With LC-ωPBE-D3(BJ)/SMD//B3LYP-D4 with no outer waters and a literature proton hydration energy, we obtain for the aqueous half-reaction [Co(C2H4NO2)(H2O)4]²⁺ + e⁻ ⇌ [Co(C2H4NO2)(H2O)4]⁺ (ligand, in any protonation state: glycinate) (remark: the same calculation in ωB97M-V/SMD missed its lab check; the method's mean absolute error on like measurements is 0.44 V) a standard reduction potential vs SHE of 1.67 V.

Calculations on the ligand transfer F* + Hhfac → hfac* + HF, which hands hfac to a top Zr atom (originally bonded to 5 F and 3 O) on fluorinated (-111)-oriented slab of monoclinic ZrO2 with 18.0 × 10¹⁴ fluorine atoms per cm² (1.33 nm² cell) with r²SCAN+rVV10 (remark: not checked against measurements; the starting site has a lower form; the surface is metastable, as it has a lower form) yield an adsorption energy before reaction (negative if bound) of -0.76 eV, a reaction energy (from the separated reactants to the separated products) of -0.13 eV and a reaction energy (from the separated reactants to the adsorbed products, before desorption) of 0.36 eV.

Calculations on the etch step (*Ge)(*Si)(*SiH)SiH + H2O2(g) → (*Ge)(*Si)SiH(OH) + *SiH(OH) (H2O2 breaking the Si-Si dimer bond; Ge in place of one of the site's Si neighbours) on Si(100)-(2×1), with one H on each dimer atom (1.18 nm² cell) with HSE06-D3(BJ)//r²SCAN+rVV10 (remark: not checked against measurements) yield an adsorption energy before reaction (negative if bound) of -0.21 eV and a reaction energy (from the separated reactants to the product) of -5.16 eV.

Calculations on the reaction O-H* + SiH3(NSi2H6) → O-SiH2(NSi2H6)* + H2 (first ligand exchange) on OH-covered a-SiO2 with 4.1 OH nm⁻² (1.45 nm² cell) with RPBE//r²SCAN+rVV10 (remark: not checked against measurements; one patch of a glass that a learned potential made) yield an adsorption energy before reaction (negative if bound) of 0.57 eV, a reaction energy (from the separated reactants to the separated products) of -0.67 eV, a reaction energy (from the separated reactants to the separated products, at the best site found) of -0.56 eV, a reaction energy (from the separated reactants to the adsorbed products, before desorption) of -0.67 eV and a desorption energy of the gaseous product of -0.01 eV.

Calculations on gaseous SiH3F (name: fluorosilane) with r²SCAN-D4//ωB97X-D3(BJ) (remark: this method's mean absolute error is over its lab check's limit) yield a vertical ionization energy of 12.28 eV.

Calculations on SiBr* + H* → HBr* + Si* on an Si-terminated tetragonal-phase MoSi2(112) slab with rev-vdW-DF2 (remark: this method missed its lab check; the surface itself rearranges) yield an activation barrier from the separately adsorbed reactants of 1.33 eV.

With optB88-vdW//rev-vdW-DF2, we obtain for the surface reaction Ir(CH2CHCH2)3(ads) + H(ads) → Ir(CH2CHCH2)2(ads) + CH3CHCH2(ads) on Al/Ir-terminated IrAl(110) (remark: this method puts whole depositions too far uphill; a bond is so stretched that an adsorbate may be little more than its pieces) a reaction energy (each species adsorbed separately) of -2.37 eV.

With ωB97X-D3(BJ), we obtain for gaseous RuH3 (name: ruthenium trihydride) a Hirshfeld charge on the Ru atom of 0.30 e, a Hirshfeld charge on each H atom of -0.10 e, a Hirshfeld spin population on the Ru atom of 1.01 and a Hirshfeld spin population on each H atom of 0.00.

With r²SCAN+rVV10, we obtain for an O atom (bonded to C and Ta; one of 5 alike) of gaseous pentaethoxotantalum (Ta(OEt)5) (isolated molecule) a bond length O-C of 1.42 Å and a bond length O-Ta of 1.92 Å.

With HSE06 on r²SCAN geometries, we obtain for a Zn atom (bonded to 3 O; to 4 O without the defect; 2.39 Å from the defect) at an O vacancy holding one H (charge -1; as H on metal; the missing O was bonded to 2 Ga and 1 Zn; nearest metals Ga at 1.8 Å, Ga at 1.9 Å, Zn at 2.4 Å, Zn at 3.1 Å and Zn at 3.3 Å) in a-InGaZnO4 at a low density of 5.24 g/cm³ (remark: such values missed their lab check; a learned potential made the glass; metals trap two of the electrons, and in HSE06 such forms are almost never as stable as charge +1) a quadrupole coupling C_Q of ⁶⁷Zn of 55.2 MHz.

With rev-vdW-DF2, we obtain for an ordered monolayer of the alcohol C18H38O (R-OH → RO* + ½ H2, R = octadecyl) on bare W(110) surface (4.72 molecules per nm², 1 per cell) a number of gauche bonds in the tails of 0 per cell, a mean number of bonds to the surface of 3 per molecule and a mean bond length from the molecule's O to the surface's W of 2.22 Å.

Calculations on Ag_Ta in a-TaB2 (mean over sites) with RPBE on r²SCAN geometries (remark: not checked against measurements; a learned potential made the glass; some hops differ from the host atom's; sites were chosen for an easy hop of the host's atom) yield a binding energy to a neighbouring Ta vacancy (positive if they attract) of 0.48 eV.

With rev-vdW-DF2//r²SCAN+rVV10, we obtain for SiMeCl3 adsorbed on a free monolayer of MoS2 (coverage 0.72 per nm², intact) (remark: not checked against measurements) an adsorption energy (negative if bound) of -0.37 eV.

With HSE06 hybrid DFT, we obtain for a vacancy of Al next to interstitial H in wurtzite AlN (P63mc) (in its lowest form at each charge) (remark: not checked against measurements) a transition level above valence band (-1/-2) of 2.30 eV, a pressure coefficient of the transition level's height above the valence band (-1/-2) of 9 meV/GPa and a pressure coefficient of the transition level's depth below the conduction band (-1/-2) of 35 meV/GPa.

Calculations on a pair of neutral Ni and In atoms in vacuum (lowest electronic state found, head-on collision, by centre-of-mass energy) with scalar-relativistic CCSD(T) (remark: not checked against measurements) yield a distance of closest approach (at 1 eV) of 1.888 Å, a distance of closest approach (at 3 eV) of 1.772 Å, a distance of closest approach (at 10 eV) of 1.576 Å, a distance of closest approach (at 30 eV) of 1.356 Å, a distance of closest approach (at 100 eV) of 1.097 Å and a distance of closest approach (at 300 eV) of 0.853 Å.

Calculations on O-deficient, Mg-doped monoclinic Hf0.5Zr0.5O2 (P21/c), 3.12% of cation sites holding Mg and 1.56% of O sites empty for charge neutrality (clamped to the polar phase's (001) plane at -1% biaxial strain, in its own lowest orientation, one quasi-random Zr16Hf15MgO63 cell) with r²SCAN+rVV10 yield a monoclinic angle of 98.3 degrees, a volume per cation site of 33.98 Å³ and a mean in-plane stress (positive if tensile) of -5.2 GPa.

With ωB97M-V/C-PCM//B3LYP-D4, we obtain for the silicon nitride wet-etch step in which water, aided by NH3, cleaves the Si-N bond of the model cluster Si(OH)3-NHSiH3 in aqueous solution (3 further explicit waters, etchant at 1 mol/L, associative path) (remark: this method missed its lab check; in ωB97M-V/SMD it lies below a neighboring minimum, so is no barrier from that side) a Gibbs energy of the second transition state relative to the separated reactants (H transfer, 25 °C) of 56.3 kJ/mol and a Gibbs energy of the fourth transition state relative to the separated reactants (Si-N breaks, 25 °C) of 35.4 kJ/mol.

Calculations on the gas-phase dissociative ionization e⁻ + Ni(CO)3(thf) → Ni(CO)3⁺ + THF + 2 e⁻ (thf: tetrahydrofuran) with r²SCAN-D4//ωB97X-D3(BJ) (remark: not checked against measurements; the double hybrid and the other functionals disagree) yield a thermochemical threshold energy at 0 K of 9.23 eV.

Calculations on the reaction 4 Ru(tmm)(CO)3(g) + 95/3 Al(CH3)3(g) + 16/3 H2(g) → Ru4Al13(s) + 56/3 AlH(CH3)2(g) + 8 C2H2(g) + 12 CO(g) + 173/3 CH3(g) (tmm: trimethylenemethane) with r²SCAN+rVV10//rev-vdW-DF2 (remark: this method missed its lab check, putting depositions too far uphill) yield an electronic reaction energy of 123.27 eV, a reaction free energy with each gas at 1 bar (200 °C) of 78.08 eV, a reaction free energy with each gas at 1 bar (300 °C) of 70.17 eV and a reaction free energy with each gas at 1 bar (400 °C) of 62.34 eV.

With HSE06 hybrid DFT, we obtain for substitutional Ru (RuGe) in germanium-I (in its lowest form at each charge) a relaxation volume (charge 0) of -4.7 Å³, a slope of the formation energy with tensile biaxial strain in the (001) plane (charge 0) of 28 meV/% and a slope of the formation energy with tensile strain under uniaxial stress along [110] (charge 0) of 14 meV/%.

With transition-state theory on r²SCAN+rVV10, we obtain for the reaction O-H* + HfCl4 → O-HfCl3* + HCl at a full inhibitor layer of acetylacetone (enol) (bound by Hacac + OH* → C5H7O2* + H2O; 3.6 per nm²) on amorphous Al2O3 with 7.2 OH per nm² (1.11 nm² cell, gas at 10 Pa) (remark: not checked against measurements; one patch of a glass that a learned potential made; the slab has a lower form; with estimated vibrations) a log10 of the net rate per site in s⁻¹, ignoring competing reactions (150 °C) of -14.0, a log10 of the net rate per site in s⁻¹, ignoring competing reactions (250 °C) of -8.8 and a log10 of the net rate per site in s⁻¹, ignoring competing reactions (350 °C) of -6.1.

With r²SCAN+rVV10, we obtain for one N atom on free-standing pristine monolayer 1H-MoS2 (where it lands) (remark: within the noise) a harmonic wavenumber of the guest with the sheet held still (3rd highest mode) of 43 cm-1.

With a collision-limit estimate on PBE0-D3(BJ), we obtain for the gas-phase reaction Fe(iPrCp)2 → Fe(iPrCp) + iPrCp (remark: not checked against measurements; a ground state's spin is unsure) a log10 of an upper bound on the high-pressure rate constant in s⁻¹ (200 °C) of -18.8, a log10 of an upper bound on the high-pressure rate constant in s⁻¹ (300 °C) of -11.4 and a log10 of an upper bound on the high-pressure rate constant in s⁻¹ (400 °C) of -6.2.

With r²SCAN+rVV10, we obtain for the band of the bend of OH bonded to two Hf (the 3rd highest in wavenumber of 5 such; 4 modes per cell) at the reacting site after the step O-H* + HfCl4 → O-HfCl3* + HCl on hydroxylated monoclinic HfO2(001), with 7.6 bridging OH per nm² (1.1 nm² cell) (remark: not checked against measurements; the product may have lower forms) an infrared intensity (per cell, field normal to the surface) of 13 km/mol.